When Ag2TaNbO6(11-20) in No. 148 (5.5 Å film) is calculated with DFT (LDA), the E_vac − E_CBM is 3.73 eV.
We ran PBE+D3(BJ) on a sheet of TlGaSSe (remark: doubtful) and found that its E_vac − E_CBM is 4.76 eV.
We ran PBE0@PBE on corundum-type diindium trioxide(0001) (4.9 Å film) and found that its E_vac − E_CBM is 3.77 eV. Experimentally, In2O3 (Ia-3) has an electron affinity of 4.5 eV.
When the (110) surface of AlSb in F-43m (19.6 Å film) is calculated with LAK, the E_vac − E_CBM is 4.00 eV. In experiments on the (110) surface of AlSb (F-43m), the electron affinity is 3.65 eV (single crystal, (110) face, photoelectric threshold minus gap).
We ran PBE+D3(BJ) on an atomically thin sheet of Sb4SeTe5 in No. 10 (1 layer) and found that its E_vac − E_CBM is 4.25 eV.
We ran revTPSS on mercury(II) sulfide(10-10) in No. 186 (7.2 Å film) and found that its E_vac − E_CBM is 4.56 eV.
When the (11-20) surface of GaAlP2 in R3m (5.8 Å film) is calculated with RPBE, the E_vac − E_CBM is 4.80 eV.
We ran DFT-PBE on an atomically thin sheet of ZrSn2Se3S3 (remark: doubtful) and found that its E_vac − E_CBM is 5.63 eV.
We ran DFT (LDA) on an atomically thin sheet of In2TeSe in No. 186 (2 layers) (remark: doubtful) and found that its E_vac − E_CBM is 4.66 eV.
When the (001) surface of AlTaO4 in C2/m (18.6 Å film) is calculated with WC, the E_vac − E_CBM is 3.14 eV.
We ran DFT-HSE06 on an atomically thin sheet of boron monoarsenide in No. 42 (2 layers) (remark: doubtful: the cell's symmetry or starting geometry may have kept it from a lower structure) and found that its E_vac − E_CBM is 4.18 eV.
When an atomically thin sheet of GeSb2Se2Te2 in No. 160 (1 layer) is calculated with DFT-HSE06 (remark: doubtful), the E_vac − E_CBM is 5.06 eV.
We ran RPBE on Cd2SSe(110) in No. 123 (5.5 Å film) and found that its E_vac − E_CBM is 4.22 eV.
We ran DFT-PBEsol on CuGaOS(11-20) in No. 156 (3.5 Å film) and found that its E_vac − E_CBM is 3.98 eV.
We ran HSE06@PBE on a sheet of Bi2InSbS6 in Cm (2 layers) (remark: doubtful) and found that its E_vac − E_CBM is 5.03 eV.
When B3 aluminium arsenide(110) (4.0 Å film) is calculated with WC, the E_vac − E_CBM is 3.73 eV. In the lab, AlAs (zincblende, F-43m) shows an electron affinity of 3.51 eV (298 K).